With ωB97X-D3(BJ), we obtain for the gas-phase reaction Hf(NH2)3I + NH3 → Hf(NH2)4 + HI a Hf-I distance (reacting bond in the first reactant) of 2.72 Å, a Hf-I Mayer bond order (reacting bond in the first reactant) of 1.00, a Hirshfeld charge on the Hf in the first reactant of 0.70 e, a H-N distance (reacting bond in the second reactant) of 1.01 Å and a H-N Mayer bond order (reacting bond in the second reactant) of 1.00.